Simulation summary

RhPd (P4/mmm), (110) surface, 11.5 Å film by DFT-PBEsol → WF 5.20 eV
NiSi (Pmmn), (010) surface, 16.4 Å film by DFT (LDA) → WF 5.10 eV; vs experimental value: NiSi (Pnma): work function = 4.7 eV